DFT results

crystal & space group & theory & remark & mixing energy relative to Mg$_{2}$TaPd$_{9}$ and Cd$_{2}$TaPd$_{9}$ in the P4/mmm structure [meV atom⁻¹] \\
\hline
tetragonal Mg$_{3}$CdTa$_{2}$Pd$_{18}$ & I4mm & HSE & doubtful: it includes the strain energy of another functional's geometry & 0.052 \\